When HfWZr₂C₄ (space group Pmmm) is calculated with GGA-PBEsol, the V/N is 11.8 Å3/atom. We ran r²SCAN+rVV10 on Nb₂Mn (space group I4/mcm) and found that its average DOS within approximately ±0.4 eV of the Fermi level is 1.032 states/eV per atom, its spin polarization near the Fermi level is -8.18 % and its maximum atom-resolved spin moment is 2.205 μB.